1. SrCaIr2Si2 in P4mm, neutral Ca-on-Sr antisite, 24-atom cell: r2SCAN mean outward relaxation of the nearest neighbours around the defect -0.007 Å, maximum host-atom displacement Δr_max 0.039 Å
2. ScPdP in P31m, Sc_{Pd}^{0} center, 27-atom cell: r2SCAN mean outward relaxation of the nearest neighbours around the defect 0.037 Å, maximum host-atom displacement Δr_max 0.112 Å